First-principles data

We ran HSE12s on the (100) surface of Sr2ZnWO6 in I4/m (11.1 Å film) and found that its calculated lowest direct band-gap energy E_dir is 4.180 eV.
We ran r2SCAN+D3(BJ) on the Cd_Zn defect (site 3 of 8) in triclinic Zn2SSe in P1, #1 (site fraction 1/16) and found that its calculated widest gap in the density of states around E_F is 2.178 eV and its calculated HOMO-LUMO gap is 2.178 eV.
When the v_Sb^0 defect (site 1 of 3) in trigonal In4AsSb3 in P3m1, #156 (32-atom supercell) is calculated with DFT (r2SCAN), the electronic DOS in a window of about ±0.4 eV centered on the Fermi energy is 0.116 states/eV per atom.
When Nb substituting for Cu in 2H-ScCuO2 in P63/mmc (1 in 8) is calculated with DFT (PBEsol), the substitution energy is 1.77 eV.
We ran DFT (r2SCAN) on rhombohedral Mn4SiGe3 in R3, #146 and found that its electronic DOS in a window of about ±0.4 eV centered on the Fermi energy is 0.442 states/eV per atom, its spin polarization near the Fermi level is -19.89 % and its highest spin moment of any atom is 2.594 μB.
We ran DFT (r2SCAN) on a (001) film of RaCrS2 (about 9 Å thick (on the ordered crystal's own axes)) and found that its magnetic moment per atom is 1.00 μB/atom.
When the (100) surface of LaPdNiSb2 in P4/nmm (4.6 Å film) is calculated with DFT (PBEsol), the electronic DOS in a window of about ±0.2 eV centered on the Fermi energy is 0.554 states/eV per atom.
We ran DFT (r2SCAN) on Ca substituting for Mg in MgZn2O3 in C2221 (1 in 8) and found that its lattice parameter along the a axis is 4.557 Å, its cell parameter along the b axis is 13.76 Å, its unit cell dimension c is 4.589 Å, its mean dopant-site bond length (CN = 4) is 2.195 Å and its relative change in volume per atom is 1.579 %.
When tetragonal Zr4TiZn5 in P4/mmm, #123 is calculated with PET-OMAD-S (machine-learned potential), the elastic modulus C44 is 70.02 GPa, the Poisson's ratio (Hill) is 0.362, the polycrystalline longitudinal sound velocity is 4.704 km s⁻¹, the v_t (polycrystal) is 2.189 km s⁻¹ and the Debye temperature derived from elastic moduli is 284.1 K.
When tetragonal NiIn4Ag in P4/mmm, #123 is calculated with DFT (r2SCAN), the lattice parameter along the a axis is 3.119 Å, the unit cell dimension c is 12.72 Å, the mass density is 8.398 g cm⁻³, the nearest-neighbor distance averaged over all atoms is 2.892 Å and the average distance between In and its 12 nearest neighbours is 3.141 Å.
We ran HISS on a (11-20) slab of trigonal CsScMnBr6 in P312, #149 (13.6 Å thin film) and found that its ionization energy is 7.83 eV.
When a (110)-cut slab of W5As4 (approximately 14 Å thick) is calculated with hybrid DFT (HSE06), the calculated band gap is 0.00 eV.
We ran HSE12s on a 2D form of GaSF (remark: doubtful) and found that its CBM depth below vacuum is 3.16 eV.
When a (101) slab of tetragonal W3MoCr2 in P4/mmm, #123 (5.8 Å thin film) is calculated with DFT (PBEsol), the work function is 4.29 eV.
We ran BLYP on the (100) surface of Sr2AlO4 in I4/mmm (9.4 Å film) (remark: doubtful: it includes the strain energy of another functional's geometry) and found that its surface energy σ is 0.86 J/m^2.
When a neutral Mo-on-Ta antisite (next to 10 Co, 3 Ni and 3 Ta) in Ta2MoCo8Ni in P3m1 (36-atom cell) is calculated with HSE03 (remark: doubtful: the cells may be in different spin or electronic states, so their differences needn't come from the stated change), the electronic DOS in a window of about ±0.4 eV centered on the Fermi energy is 0.554 states/eV per atom, the spin polarization near the Fermi level is -17.08 % and the total spin magnetic moment of the cell is 47.29 μB.